{"formula": "KMgAs", "sg": "P4/nmm", "xc": "r2SCAN meta-GGA", "lattice thermal conductivity along a at 300 K by the Boltzmann equation in r2SCAN [W/(m K)]": 5.79, "lattice thermal conductivity along b at 300 K by the Boltzmann equation in r2SCAN [W/(m K)]": 5.79, "lattice thermal conductivity along c at 300 K by the Boltzmann equation in r2SCAN [W/(m K)]": 1.90, "free path beyond which half of the heat is carried at 300 K by the Boltzmann equation in r2SCAN [nm]": 21.9, "mean lattice thermal conductivity with one isotope of each element at 300 K by the Boltzmann equation in r2SCAN [W/(m K)]": 4.57, "share of the heat-carrying phonons' scattering that is by four-phonon collisions at 300 K by the Boltzmann equation in r2SCAN [%]": 12.1}
{"formula": "Ba4Ta6O19", "sg": "I23", "xc": "r²SCAN+rVV10", "volume [Å³ per atom]": 15.1}
{"formula": "BaMg₄Ag", "sg": "Pmma", "xc": "r2SCAN meta-GGA", "bulk modulus [GPa]": 30}
{"formula": "Y₆MoO₁₂", "sg": "R-3", "case": "temperature: 300", "xc": "HSE06 hybrid DFT", "lattice thermal conductivity along c at 300 K by the Boltzmann equation in HSE06 [W/(m K)]": 3.76}